Computed values

We ran PET-OMat-S (machine-learned potential) on Hf2Nb2CN3 (Pmm2) and found that its volume per atom is 11.5 Å³ per atom.
We ran DFT-PBEsol on Cd2Zn3SSe4 (R3m) and found that its volume per atom is 23.9 Å³ per atom.
We ran SevenNet-l3i5+D3(BJ) (machine-learned potential) on Ba2PbF6 (Immm) (+0.8% biaxial strain in the (010) plane) and found that its volume per atom is 19.5 Å³ per atom.
We ran PET-MAD-S 1.6 (machine-learned potential) on Rb2CaCl2Br2 (I4/mmm) and found that its volume per atom is 35.4 Å³ per atom.